First-principles data

r2SCAN+SOC gives a neutral Si monovacancy (VSi) (site 2 of 6) in C6 Ge1 Si6 Sn1 (Cm) (pure-element reservoirs, 28-atom supercell) (remark: doubtful: it includes the strain energy of another functional's geometry) an energy of formation of 0.75 eV. GGA-PBEsol predicts that Au substituting for Ni in Rb2Co2NiS4 (Fmmm) (1 in 4) has a calculated energy gap between occupied and unoccupied states of 0.000 eV. r2SCAN+SOC predicts that Bi substituting for Te (site 1 of 2) in ScInTe2 (R3m) (1 in 14) (remark: doubtful: it includes the strain energy of another functional's geometry) has an energy of substitution of 1.54 eV. r²SCAN gives Ga-site Al (AlGa) (site 1 of 3) in Ga5 In1 P6 (Pmm2) (doped with 5% aluminum) a calculated widest band gap in the vicinity of the Fermi level of 1.737 eV and a calculated energy gap between occupied and unoccupied states of 1.737 eV. PET-OMat-S (machine-learned potential) predicts that Ge2 Hg1 Ni8 Zn5 (Cmmm) (remark: doubtful: the cell and its end members may not have kept one structure) has a Ni4Zn3Ge–Ni4Hg3Ge mixing energy (I4/mmm endmembers as reference) of 33.06 meV per atom. EAM (force field) predicts that Ag9 Cu1 (101) (P4/mmm) (8.5 Å slab) has a surface energy per unit area of 1.04 J m-2. r2SCAN+rVV10 gives Mo3 Nb1 Ti2 (C2) a DOS within ~0.4 eV of E_F of 0.882 states/eV per atom. WC predicts that a neutral Ga monovacancy (VGa) (site 5 of 5) in Al1 Ga5 N6 (Pm) (simulation box of 24 atoms) has a M_tot per cell of 2.969 μB and a maximum local spin moment of 0.619 μB.